DFT (PBEsol) run on AgPd8Fe2, slab model of the (100) surface, thickness ≈ 13 Å, indices referred to the ordered cell, Ru substituted for the outermost Fe finished: mean nearest-neighbor separation = 2.612 Å, thickness t measured between outermost atomic centres = 12.24 Å, minimum distance d_min from a substitution site to any atom in the rest of the slab = 2.553 Å
MVS run on NbHf4TiC6 [#156], substitutional vanadium impurity at the Hf site (site 1 of 4), substitution level 1/16 finished: D(E) averaged from about 0.4 eV below to about 0.4 eV above EF = 0.192 states/eV per atom
DD-PBE0 run on Zn4CdMg2O7 [#160], neutral Mg-on-Zn antisite defect (site 1 of 4), 42-site supercell finished: calculated widest gap in the density of states around EF = 2.899 eV, calculated energy separation between the highest filled and lowest empty states = 2.899 eV
r2SCAN meta-GGA run on Co8NiFeMn10 [#139] (remark: doubtful) finished: cell volume per atom = 12 Å^3/atom
r2SCAN meta-GGA run on Mg4HgCd3S2Se6 [#8] finished: average electron effective mass = 0.16 m_0
DFT-LDA run on CsRbBi2S4 [C2] (remark: doubtful: it includes the strain energy of another functional's geometry) finished: formation energy = -0.8 eV/atom
HSE06 hybrid DFT run on Nb2O3 [C2/c], (100) surface, 8.2 Å film (remark: doubtful: it includes the strain energy of another functional's geometry) finished: surface energy per unit area = 1.2 J/m²
SevenNet-l3i5 (machine-learned potential) run on Rb2MgCdF6 [Fm-3m] finished: polycrystalline longitudinal sound velocity = 4.829 km/s, aggregate shear-wave velocity VS = 2.653 km/s, Debye characteristic temperature from elastic data = 350.1 K
HSE06 hybrid DFT run on Fe2ZrSr3O9 [#164], substitutional Rh impurity at the Fe site, substitution level 1/6 finished: net spin magnetisation per cell = 19 Bohr magnetons, maximum spin magnetic moment on a single atom = 3.912 Bohr magnetons
r2SCAN meta-GGA run on La3GeS2 [Immm], (100) surface, 8.5 Å film finished: mean nearest-neighbor separation = 2.882 Å, distance between the top and bottom atomic planes of the slab = 6.476 Å, closest atom–atom distance = 2.821 Å
vdW-DF run on AgPd14Nb [#123] finished: D(E) averaged from about 0.4 eV below to about 0.4 eV above EF = 1.062 states/eV per atom
PET-OMat-S (machine-learned potential) run on Ga3Sc10Sb3 [#189], neutral Sc-on-Ga antisite defect, 32-site supercell, all Δμ = 0 relative to the elemental phases finished: energy of formation = 2.7 eV
vdW-DF3-opt1 run on Mo7Nb9 [#221], substitutional Zr impurity at the Nb site (next to 8 Nb), substitution level 1/18 finished: D(E) averaged from about 0.4 eV below to about 0.4 eV above EF = 0.820 states/eV per atom
HSE06 hybrid DFT run on Cd6S4SeTe [#1], substitutional In impurity at the Cd site (next to 2 S, 1 Se and 1 Te), substitution level 1/12 finished: substitutional energy = 1.1 eV
optB88-vdW run on Bi4Au2Rh [#12], neutral Rh-on-Au antisite defect (next to 2 Au and 6 Bi), 28-site supercell, all Δμ = 0 relative to the elemental phases (remark: doubtful: it includes the strain energy of another functional's geometry) finished: energy of formation = -0.1 eV
HISS run on ZrScTe [#129], (001) slab, 7.9 Å thick film finished: D(E) averaged from about 0.2 eV below to about 0.2 eV above EF = 1.024 states/eV per atom